Computed values

reaction IrO(EtCp)* → IrO* + (EtCp)* on Ir(211)
functional: RPBE//rev-vdW-DF2
remark: this method puts whole depositions too far uphill
ΔrE for separately adsorbed species: -1.23 eV

amorphous Si3N4 with 4.3 NH2 and 4.3 NH per nm², reaction N-H* + SiHCl3 → N-SiHCl2* + HCl, 1.16 nm² cell
functional: optB88-vdW//r2SCAN+rVV10
remark: not checked against measurements; its edge-sharing tetrahedra may be unusually reactive; one patch of a glass that a learned potential made; the slab has a lower form
ΔEr for non-interacting reactants going to non-interacting products: -0.20 eV

the reaction star-C4* → CCC* + C* on Ni/Si-terminated NiSi(111), star-C4: three bare carbon atoms around a fourth
functional: RPBE//rev-vdW-DF2
remark: not checked against measurements; the surface itself rearranges
ΔrE for separately adsorbed species: -0.68 eV

bare Ru(0001), reaction HfCp2Cl2 → Hf(C5H5)2Cl* + Cl* (HfCp2Cl2 = dichlorobis(cyclopentadienyl)hafnium) at a full inhibitor layer of bis(dimethylamino)dimethylsilane (bound by SiMe2(NMe2)2 → SiC6H17N2* + ½ H2; 1.9 per nm²), 1.57 nm² cell
functional: optB88-vdW//r2SCAN+rVV10
remark: not checked against measurements; a product has no bond to the surface, and might desorb; the inhibitors move aside, over an unknown barrier
final-state energy with products adsorbed, relative to reactants at infinite separation: 0.37 eV

CHCO* fragmentation step giving CH* + CO* on an Ni(111) slab
functional: RPBE//rev-vdW-DF2
remark: not checked against measurements
ΔrE for separately adsorbed species: -0.91 eV

Ti(NH₂)I₄* → Ti(NH)I₄* + H* on N/Ti-terminated TiN(100)
functional: rev-vdW-DF2
remark: this method puts whole depositions too far uphill
ΔrE for separately adsorbed species: 0.75 eV

La₂Si₂O₇ in non-crystalline form, reaction La-O + H2O → La-OH + H-O of one molecule with one La-O bond, at one 2.36 Å bond picked for a low product, with the attacked La bonded to 7 O, and the leaving O to 3 La at angles of 109° and 110° to the bond
functional: PBE0-D3(BJ) on r2SCAN+rVV10 geometries
remark: the same calculation in r2SCAN+rVV10 missed its lab check on reaction energies; a learned potential made the glass; other bonds change too; the search is unsure in glasses with a metal; the molecule falls apart with no barrier; the attacked bond doesn't fully break
ΔrE relative to the infinitely separated molecule and glass, negative if exoergic: -1.79 eV

reaction Mo(CH3C(CH2)(CH3)N)((CH3)3CN)(N(CH3)2)2* → Mo((CH3)3CN)(N(CH3)2)2* + CH3C(CH2)(CH3)N* on Si-terminated tetragonal MoSi2(112)
functional: r2SCAN+rVV10//rev-vdW-DF2
remark: this method puts whole depositions too far uphill; the surface itself rearranges
ΔrE for separately adsorbed species: -1.84 eV

bond scission of adsorbed SiH₂N(CH₃)₂ that gives N(CH₃)₂* and SiH₂* on Si-terminated C54-type TiSi₂(111)
functional: r2SCAN+rVV10//rev-vdW-DF2
remark: not checked against measurements
ΔrE for separately adsorbed species: 0.22 eV

formation of cyclo[C(CHCH)CCHCHCHCH]* and H* from cyclo[C(CHCH)CHCHCHCHCH]* on the Mo(321) facet
functional: rev-vdW-DF2
remark: not checked against measurements
ΔrE for separately adsorbed species: -0.20 eV

reaction Mo(HN(CH3)2)(N(CH3)2)2(NH)* → Mo(N(CH3)2)2(NH)* + HN(CH3)2* on Mo/N-terminated β-Mo2N(001)
functional: optB88-vdW//rev-vdW-DF2
remark: this method puts whole depositions too far uphill
ΔrE for separately adsorbed species: -0.29 eV

non-crystalline HfO₂ with 6.7 surface OH groups per square nanometer, reaction triazole → C2H2N3* + H* (by N-H scission; triazole = 1,2,4-triazole), 1.19 nm² cell
functional: optB88-vdW//r2SCAN+rVV10
remark: not checked against measurements; one patch of a glass that a learned potential made
final-state energy with products adsorbed, relative to reactants at infinite separation: -1.12 eV